[ωB97M-V/SMD//B3LYP-D4] Ge-Ge bond cleavage by HF in the germanium cluster model GeH₂F-GeH₃ in water, extra explicit waters: 3, etchant: 1 M, mechanism: associative (remark: this method missed its lab check): Gibbs energy change ΔG for forming the prereaction complex from the separated reactants at 25 °C = 26.3 kJ mol⁻¹, Gibbs free energy of the intermediate (adduct) relative to the separated reactants at 25 °C = 46.3 kJ mol⁻¹, ΔG‡ measured from the separated reactants at 25 °C (TS2: Ge–Ge scission and H transfer) = 138.1 kJ mol⁻¹, relative free energy of the product complex (PC) at 25 °C, with the sum of the isolated reactants set to zero = 10.3 kJ mol⁻¹
[ωB97M-V/SMD//B3LYP-D4] aqueous cleavage of the Si-As bond of Si(OH)3-AsH2 (a cluster model of arsenic-doped silicon) by HF, extra explicit waters: 3, etchant: 1 M, mechanism: associative (remark: this method missed its lab check): Gibbs energy change ΔG for forming the prereaction complex from the separated reactants at 25 °C = 23.4 kJ mol⁻¹, Gibbs free energy of the first transition state (Si-F bond formation) relative to the separated reactants at 25 °C = 58.5 kJ mol⁻¹, Gibbs energy change from the separated reactants to the first intermediate (adduct) at 25 °C = 40.5 kJ mol⁻¹, free energy of the second transition state (Si–As bond breaking) relative to the isolated reactants at 25 °C = 55.9 kJ mol⁻¹, Gibbs energy of the 2nd intermediate with respect to the infinitely separated reactants at 25 °C (bond ruptured, new group attached to the centre) = 35.9 kJ mol⁻¹, relative free energy of the product complex (PC) at 25 °C, with the sum of the isolated reactants set to zero = -90.0 kJ mol⁻¹
[r2SCAN-D4/SMD//B3LYP-D4] HF-induced Hf–N bond rupture in the oxidized hafnium nitride surface model Hf(OH)₃-NH₂ under aqueous conditions, 3 additional explicit water molecules, 1 M etchant, pathway in which the metal first binds the incoming group (remark: this method missed its lab check; includes the metal's uptake of water; the metal may hold too few waters): Gibbs energy change ΔG for forming the prereaction complex from the separated reactants at 25 °C = -132.0 kJ mol⁻¹, Gibbs free energy of the first transition state (Hf-F bond formation) relative to the separated reactants at 25 °C = -92.6 kJ mol⁻¹, relative free energy of the pre-cleavage intermediate carrying a new non-aqua ligand on the metal (25 °C, sum of isolated reactants set to zero) = -167.2 kJ mol⁻¹, free energy of the second transition state (Hf–N bond breaking) relative to the isolated reactants at 25 °C = -112.6 kJ mol⁻¹, relative free energy of the product complex (PC) at 25 °C, with the sum of the isolated reactants set to zero = -163.4 kJ mol⁻¹
[r2SCAN-D4/SMD//B3LYP-D4] the aqueous cleavage of the Si-C bond of Si(OH)3-CH2CH2SiH3 (a cluster model of SiC or SiCO) by HF, 3 further explicit waters, etchant at 1 mol/L, associative path (remark: this method missed its lab check): Gibbs energy change ΔG for forming the prereaction complex from the separated reactants at 25 °C = 13.1 kJ mol⁻¹, ΔG_TS1 referenced to the separate reactants (Si–F bond making and H transfer, T = 25 °C) = 67.9 kJ mol⁻¹, Gibbs free energy of the intermediate (adduct) relative to the separated reactants at 25 °C = 59.3 kJ mol⁻¹, relative Gibbs energy of TS2 at 25 °C (Si-C cleavage and 2 H transfers, separated reactants = 0) = 148.7 kJ mol⁻¹, relative free energy of the product complex (PC) at 25 °C, with the sum of the isolated reactants set to zero = -101.6 kJ mol⁻¹
[PBE0-D3(BJ)/SMD//B3LYP-D4] OH⁻-induced splitting of the Si–N bond of the water-solvated silicon nitride cluster Si(OH)₃-NH₂, extra explicit waters: 3, etchant: 1 M, mechanism: associative (remark: this method missed its lab check): Gibbs energy change ΔG for forming the prereaction complex from the separated reactants at 25 °C = -7.4 kJ mol⁻¹, Gibbs free energy of the first transition state (Si-O bond formation) relative to the separated reactants at 25 °C = 45.2 kJ mol⁻¹, Gibbs energy change from the separated reactants to the first intermediate (adduct) at 25 °C = 21.8 kJ mol⁻¹, ΔG‡(TS2, H transfer) measured from the separated reactants at 25 °C = 30.7 kJ mol⁻¹, ΔG(IM2) relative to isolated reactants (adduct, T = 25 °C) = 6.0 kJ mol⁻¹, Gibbs energy ΔG of transition state 3 (hydrogen transfer step) with respect to infinitely separated reactants at 25 °C = 9.2 kJ mol⁻¹
[LC-ωPBE-D3(BJ)/SMD//B3LYP-D4] OH⁻-induced splitting of the Si–N bond of the water-solvated silicon nitride cluster Si(NH₂)₂F-NHSiH₃, extra explicit waters: 4, etchant: 1 M, mechanism: associative (remark: this method missed its lab check): Gibbs energy change ΔG for forming the prereaction complex from the separated reactants at 25 °C = 26.4 kJ mol⁻¹, Gibbs free energy of the first transition state (Si-O bond formation) relative to the separated reactants at 25 °C = 57.4 kJ mol⁻¹, Gibbs energy change from the separated reactants to the first intermediate (adduct) at 25 °C = -12.2 kJ mol⁻¹, ΔG‡(TS2, H transfer) measured from the separated reactants at 25 °C = 23.0 kJ mol⁻¹, ΔG(IM2) relative to isolated reactants (adduct, T = 25 °C) = 23.1 kJ mol⁻¹, relative free energy of the product complex (PC) at 25 °C, with the sum of the isolated reactants set to zero = -27.6 kJ mol⁻¹
[LC-ωPBE-D3(BJ)/SMD//B3LYP-D4] aqueous cleavage of the Ge-O bond of Ge(OH)2F-OSiH3 (a cluster model of SiGe's oxide) by H2O2 (keeping its O-O bond), extra explicit waters: 3, etchant: 1 M, mechanism: associative (remark: this method missed its lab check): Gibbs energy change ΔG for forming the prereaction complex from the separated reactants at 25 °C = 24.0 kJ mol⁻¹, ΔG_TS1 referenced to the separate reactants (Ge–O bond making and H transfer, T = 25 °C) = 37.6 kJ mol⁻¹, Gibbs energy change from the separated reactants to the first intermediate (adduct) at 25 °C = 29.5 kJ mol⁻¹, ΔG‡(TS2, H transfer) measured from the separated reactants at 25 °C = 43.8 kJ mol⁻¹, ΔG(IM2) relative to isolated reactants (adduct, T = 25 °C) = 44.5 kJ mol⁻¹, Gibbs free energy change from the isolated reactants to transition state 3 (germanium–oxygen bond scission) at 25 °C = 58.0 kJ mol⁻¹
[r2SCAN-D4/SMD//B3LYP-D4] reaction of the HF₂⁻ anion with Si(CH₃)(OH)₂–NHSiH₃ (model compound for SiCN) that cleaves the Si–N linkage in water, extra explicit waters: 3, etchant: 1 M, mechanism: associative (remark: this method missed its lab check): Gibbs energy change ΔG for forming the prereaction complex from the separated reactants at 25 °C = 7.9 kJ mol⁻¹, Gibbs free energy of the first transition state (Si-F bond formation) relative to the separated reactants at 25 °C = 56.8 kJ mol⁻¹, Gibbs free energy of the intermediate (adduct) relative to the separated reactants at 25 °C = 7.7 kJ mol⁻¹, relative free energy of the product complex (PC) at 25 °C, with the sum of the isolated reactants set to zero = -33.4 kJ mol⁻¹
[LC-ωPBE-D3(BJ)/SMD//B3LYP-D4] Ge–Si oxidation reaction between HO₂⁻ and the GeH(GeH₃)(SiH₃)–SiH₃ molecular cluster model of SiGe in aqueous solution, stepwise oxidation mechanism, 3 additional explicit waters, etchant concentration 1 mol/L (remark: this method missed its lab check): Gibbs energy change ΔG for forming the prereaction complex from the separated reactants at 25 °C = 18.2 kJ mol⁻¹, Gibbs free energy of the first transition state (Si-O bond formation) relative to the separated reactants at 25 °C = 38.1 kJ mol⁻¹, ΔG(IM1) vs. separated reactants (bond intact, 25 °C) = 25.1 kJ mol⁻¹, second-intermediate free energy ΔG measured from the separate reactants at 25 °C (bond ruptured, nothing bound in its place) = 32.9 kJ mol⁻¹, Gibbs energy of the third transition state relative to the separated reactants (Ge-O forms and O-O breaks, 25 °C) = 86.6 kJ/mol, relative free energy of the product complex (PC) at 25 °C, with the sum of the isolated reactants set to zero = -400.3 kJ mol⁻¹
[PBE0-D3(BJ)/SMD//B3LYP-D4] the aqueous cleavage of the Ge-O bond of GeH2(SiH3)-OH (a cluster model of SiGe) by F⁻, 3 further explicit waters, etchant at 1 mol/L, associative path (remark: this method missed its lab check): Gibbs energy change ΔG for forming the prereaction complex from the separated reactants at 25 °C = 24.8 kJ mol⁻¹, Gibbs energy change from the separated reactants to the first intermediate (adduct) at 25 °C = 48.0 kJ mol⁻¹, ΔG‡(TS2, H transfer) measured from the separated reactants at 25 °C = 67.3 kJ mol⁻¹, ΔG(IM2) relative to isolated reactants (adduct, T = 25 °C) = 66.3 kJ mol⁻¹, relative free energy of the product complex (PC) at 25 °C, with the sum of the isolated reactants set to zero = 48.5 kJ mol⁻¹
[r2SCAN-D4/SMD//B3LYP-D4] the aqueous cleavage of the Ge-Ge bond of Ge(GeH3)(OH)2-GeH3 (a cluster model of germanium) by F⁻, 3 further explicit waters, etchant at 1 mol/L, direct path with no adduct (remark: this method missed its lab check): Gibbs energy change ΔG for forming the prereaction complex from the separated reactants at 25 °C = 19.8 kJ mol⁻¹, free energy of TS1 (forming Ge-F, breaking Ge-Ge) relative to isolated reactants at 25 °C = 101.5 kJ mol⁻¹, relative free energy of the post-cleavage intermediate carrying a new group on its center (25 °C, sum of isolated reactants set to zero) = 90.0 kJ mol⁻¹, ΔG‡(TS2, H transfer) measured from the separated reactants at 25 °C = 97.2 kJ mol⁻¹, relative free energy of the product complex (PC) at 25 °C, with the sum of the isolated reactants set to zero = 34.1 kJ mol⁻¹
[ωB97M-V/C-PCM//B3LYP-D4] reaction of HF with Ga(OH)₂(H₂O)–PH₂ (model compound for GaP) that cleaves the Ga–P linkage in aqueous solution, 4 additional explicit water molecules, 1 M etchant, pathway in which the metal first binds the incoming group (remark: this method missed its lab check; includes the metal's uptake of water; the metal may hold too few waters): Gibbs energy change ΔG for forming the prereaction complex from the separated reactants at 25 °C = -15.4 kJ mol⁻¹, Gibbs energy at 25 °C of the hydrogen-transfer transition state TS1 with respect to the infinitely separated reactants = 40.9 kJ mol⁻¹, Gibbs energy of the first intermediate relative to the separated reactants (with the bond whole and no new group other than water on the metal, 25 °C) = 21.1 kJ/mol, Gibbs free energy of TS2 (Ga–F bond formation) relative to the separated reactants at 25 °C = 35.0 kJ mol⁻¹, second-intermediate free energy referenced to the free reactants (bond not yet broken, entering group other than water bonded to the metal, 25 °C) = -28.9 kJ mol⁻¹, relative free energy of the product complex (PC) at 25 °C, with the sum of the isolated reactants set to zero = -39.3 kJ mol⁻¹
[r2SCAN-D4/SMD//B3LYP-D4] the aqueous cleavage of the Si-Ge bond of Si(OSiH3)3-GeH3 (a cluster model of SiGe under its native oxide) by OH⁻, 3 further explicit waters, etchant at 1 mol/L, associative path (remark: this method missed its lab check): Gibbs energy change ΔG for forming the prereaction complex from the separated reactants at 25 °C = 34.2 kJ mol⁻¹, Gibbs free energy of the first transition state (Si-O bond formation) relative to the separated reactants at 25 °C = 41.9 kJ mol⁻¹, Gibbs energy change from the separated reactants to the first intermediate (adduct) at 25 °C = 0.9 kJ mol⁻¹, free energy of the second transition state (Si–Ge bond breaking) relative to the isolated reactants at 25 °C = 11.0 kJ mol⁻¹, Gibbs energy of the 2nd intermediate with respect to the infinitely separated reactants at 25 °C (bond ruptured, new group attached to the centre) = -41.6 kJ mol⁻¹, Gibbs energy ΔG of transition state 3 (hydrogen transfer step) with respect to infinitely separated reactants at 25 °C = -40.3 kJ mol⁻¹
[DLPNO-CCSD(T)/CBS//B3LYP-D4 plus ωB97M-V/SMD solvation] aqueous Si–O hydrolysis (cluster: Si(OH)₂F-OSiH₃, model for: SiO₂, reagent: H2O, assisting species: HF), extra explicit waters: 3, etchant: 1 M, mechanism: associative (remark: this method missed its lab check): Gibbs energy change ΔG for forming the prereaction complex from the separated reactants at 25 °C = 22.3 kJ mol⁻¹, ΔG_TS1 referenced to the separate reactants (Si–O bond making and H transfer, T = 25 °C) = 76.5 kJ mol⁻¹, Gibbs energy change from the separated reactants to the first intermediate (adduct) at 25 °C = 72.9 kJ mol⁻¹, ΔG(IM2) relative to isolated reactants (adduct, T = 25 °C) = 67.2 kJ mol⁻¹, Gibbs free energy change from the isolated reactants to transition state 3 (silicon–oxygen bond scission) at 25 °C = 67.7 kJ mol⁻¹, relative free energy of the product complex (PC) at 25 °C, with the sum of the isolated reactants set to zero = 39.5 kJ mol⁻¹
[ωB97M-V/C-PCM//B3LYP-D4] reaction of the OH⁻ anion with SiH(SiH₃)₂–GeH₃ (model compound for SiGe) that cleaves the Si–Ge linkage in water, extra explicit waters: 3, etchant: 1 M, mechanism: associative (remark: this method missed its lab check): Gibbs energy change ΔG for forming the prereaction complex from the separated reactants at 25 °C = 42.8 kJ mol⁻¹, Gibbs free energy of the first transition state (Si-O bond formation) relative to the separated reactants at 25 °C = 43.5 kJ mol⁻¹, Gibbs energy change from the separated reactants to the first intermediate (adduct) at 25 °C = 12.2 kJ mol⁻¹, free energy of the second transition state (Si–Ge bond breaking) relative to the isolated reactants at 25 °C = 50.5 kJ mol⁻¹, Gibbs energy of the 2nd intermediate with respect to the infinitely separated reactants at 25 °C (bond ruptured, new group attached to the centre) = 5.9 kJ mol⁻¹, Gibbs energy ΔG of transition state 3 (hydrogen transfer step) with respect to infinitely separated reactants at 25 °C = 27.5 kJ mol⁻¹
[ωB97M-V/SMD//B3LYP-D4] the aqueous cleavage of the Si-O bond of Si(OH)3-OSi(OH)3 (a cluster model of SiO2) by HF, 3 further explicit waters, etchant at 1 mol/L, associative path (remark: this method missed its lab check): Gibbs energy change ΔG for forming the prereaction complex from the separated reactants at 25 °C = 15.9 kJ mol⁻¹, Gibbs free energy of the first transition state (Si-F bond formation) relative to the separated reactants at 25 °C = 58.3 kJ mol⁻¹, Gibbs energy change from the separated reactants to the first intermediate (adduct) at 25 °C = 32.8 kJ mol⁻¹, ΔG‡(TS2, H transfer) measured from the separated reactants at 25 °C = 34.4 kJ mol⁻¹, ΔG(IM2) relative to isolated reactants (adduct, T = 25 °C) = 30.8 kJ mol⁻¹, Gibbs free energy change from the isolated reactants to transition state 3 (silicon–oxygen bond scission) at 25 °C = 36.3 kJ mol⁻¹
[ωB97M-V/SMD//B3LYP-D4] aqueous cleavage of the Si-Si bond of SiH2(OH)-SiH2CH3 (a cluster model of carbon-doped silicon) by OH⁻, extra explicit waters: 3, etchant: 1 M, mechanism: associative (remark: this method missed its lab check): Gibbs energy change ΔG for forming the prereaction complex from the separated reactants at 25 °C = -9.6 kJ mol⁻¹, Gibbs free energy of the first transition state (Si-O bond formation) relative to the separated reactants at 25 °C = 42.8 kJ mol⁻¹, Gibbs free energy of the intermediate (adduct) relative to the separated reactants at 25 °C = 16.1 kJ mol⁻¹, ΔG‡ measured from the separated reactants at 25 °C (TS2: Si–Si scission and H transfer) = 45.3 kJ mol⁻¹, relative free energy of the product complex (PC) at 25 °C, with the sum of the isolated reactants set to zero = -117.6 kJ mol⁻¹
[ωB97M-V/C-PCM//B3LYP-D4] aq. HO₂⁻ oxidation of SiF₃-Si(SiH₃)₃ (Si-Si bond, Si cluster model), stepwise oxidation mechanism, 3 additional explicit waters, etchant concentration 1 mol/L (remark: this method missed its lab check): Gibbs energy change ΔG for forming the prereaction complex from the separated reactants at 25 °C = 22.6 kJ mol⁻¹, Gibbs free energy of the intermediate (adduct) relative to the separated reactants at 25 °C = -65.2 kJ mol⁻¹, Gibbs energy of the second transition state relative to the separated reactants (2 Si-O bonds form, Si-Si breaks, O-O breaks and 2 H transfers, 25 °C) = -27.7 kJ/mol, relative free energy of the product complex (PC) at 25 °C, with the sum of the isolated reactants set to zero = -581.5 kJ mol⁻¹
[LC-ωPBE-D3(BJ)/SMD//B3LYP-D4] aqueous-phase reaction of HF₂⁻ with Si(OH)₃-SiH₃ (Si cluster model) that breaks the Si-Si bond, extra explicit waters: 4, etchant: 1 M, mechanism: associative (remark: this method missed its lab check): Gibbs energy change ΔG for forming the prereaction complex from the separated reactants at 25 °C = 10.7 kJ mol⁻¹, Gibbs free energy of the first transition state (Si-F bond formation) relative to the separated reactants at 25 °C = 46.6 kJ mol⁻¹, Gibbs free energy of the intermediate (adduct) relative to the separated reactants at 25 °C = 26.4 kJ mol⁻¹, free energy of the second transition state (Si–Si bond breaking, 3 hydrogen transfers) with respect to the isolated reactants at 25 °C = 72.2 kJ mol⁻¹, relative free energy of the product complex (PC) at 25 °C, with the sum of the isolated reactants set to zero = -98.2 kJ mol⁻¹
[PBE0-D3(BJ)/SMD//B3LYP-D4] F⁻-induced Si–Ge bond scission in the SiGe model cluster SiH(GeH₃)F-GeH₃ in water, extra explicit waters: 3, etchant: 1 M, mechanism: associative (remark: this method missed its lab check): Gibbs energy change ΔG for forming the prereaction complex from the separated reactants at 25 °C = 35.0 kJ mol⁻¹, Gibbs energy change from the separated reactants to the first intermediate (adduct) at 25 °C = 9.5 kJ mol⁻¹, free energy of the second transition state (Si–Ge bond breaking) relative to the isolated reactants at 25 °C = 51.6 kJ mol⁻¹, Gibbs energy of the 2nd intermediate with respect to the infinitely separated reactants at 25 °C (bond ruptured, new group attached to the centre) = 46.7 kJ mol⁻¹, ΔG(INT3) vs. separated reactants (bond broken, new group on the center, 25 °C) = 44.4 kJ mol⁻¹, relative Gibbs energy of TS4 (hydrogen transfer, 25 °C, separated reactants taken as zero) = 42.9 kJ mol⁻¹
[ωB97M-V/C-PCM//B3LYP-D4] the aqueous cleavage of the Ta-O bond of TaO(OH)2-OTaO(OH)2 (a cluster model of Ta2O5) by HF with H3O⁺, 3 further explicit waters, etchant at 1 mol/L, its parts already together, a path on which the metal first binds the new group (remark: this method missed its lab check; includes the metal's uptake of water; the metal may hold too few waters; forms with a further bridge, which can be much lower, were left out): Gibbs energy change ΔG for forming the prereaction complex from the separated reactants at 25 °C = -122.8 kJ mol⁻¹, Gibbs free energy of the first transition state (Ta-F bond formation) relative to the separated reactants at 25 °C = -118.0 kJ mol⁻¹, Gibbs free energy of the first intermediate (bond intact, new non-water ligand on the metal) relative to the separated reactants at 25 °C = -213.7 kJ mol⁻¹, ΔG‡ of TS2 (2 H transfers) measured from the separated reactants at 25 °C = -159.0 kJ mol⁻¹, second-intermediate free energy referenced to the free reactants (bond not yet broken, entering group other than water bonded to the metal, 25 °C) = -182.5 kJ mol⁻¹, Gibbs free energy change from the isolated reactants to transition state 3 (tantalum–oxygen bond scission) at 25 °C = -124.1 kJ mol⁻¹
[PBE0-D3(BJ)/SMD//B3LYP-D4] Si-Si bond cleavage in SiH₂(OH)-SiH₃ (a cluster model of silicon) by HF in aqueous solution, extra explicit waters: 3, etchant: 1 M, mechanism: associative (remark: this method missed its lab check): Gibbs energy change ΔG for forming the prereaction complex from the separated reactants at 25 °C = 15.6 kJ mol⁻¹, Gibbs energy change from the separated reactants to the first intermediate (adduct) at 25 °C = 56.4 kJ mol⁻¹, Gibbs free energy of TS2 (Si–Si bond cleavage) relative to the separated reactants at 25 °C = 83.7 kJ mol⁻¹, Gibbs energy of the 2nd intermediate with respect to the infinitely separated reactants at 25 °C (bond ruptured, new group attached to the centre) = 72.2 kJ mol⁻¹, relative free energy of the product complex (PC) at 25 °C, with the sum of the isolated reactants set to zero = -84.1 kJ mol⁻¹
[LC-ωPBE-D3(BJ)/SMD//B3LYP-D4] Ga-O bond scission by aqueous OH⁻ in Ga(OH)₂(H₂O)-OSi(OH)₃ (a model cluster for Ga silicate), reactants plus 3 explicit H2O, etchant conc. 1 M, hydrolysis route (remark: this method missed its lab check; includes the metal's uptake of water; the metal may hold too few waters; forms with a further bridge, which can be much lower, were left out): Gibbs energy change ΔG for forming the prereaction complex from the separated reactants at 25 °C = -64.2 kJ mol⁻¹, Gibbs energy of the transition state relative to the separated reactants (Ga-O breaks and 2 H transfers, 25 °C) = -0.6 kJ/mol, relative free energy of the product complex (PC) at 25 °C, with the sum of the isolated reactants set to zero = -50.2 kJ mol⁻¹
[ωB97M-V/C-PCM//B3LYP-D4] HF-promoted Si–N hydrolysis of the silicon nitride model cluster Si(NH₂)₃-NH₂ in water, extra explicit waters: 3, etchant: 1 M, mechanism: associative (remark: this method missed its lab check): Gibbs energy change ΔG for forming the prereaction complex from the separated reactants at 25 °C = 14.5 kJ mol⁻¹, Gibbs free energy of the first transition state (Si-O bond formation) relative to the separated reactants at 25 °C = 34.8 kJ mol⁻¹, Gibbs energy change from the separated reactants to the first intermediate (adduct) at 25 °C = -1.8 kJ mol⁻¹, ΔG(IM2) relative to isolated reactants (adduct, T = 25 °C) = 2.0 kJ mol⁻¹, ΔG‡ of TS2 (2 H transfers) measured from the separated reactants at 25 °C = 16.7 kJ mol⁻¹, ΔG(INT3, adduct) vs. separated reactants at 25 °C = -2.6 kJ mol⁻¹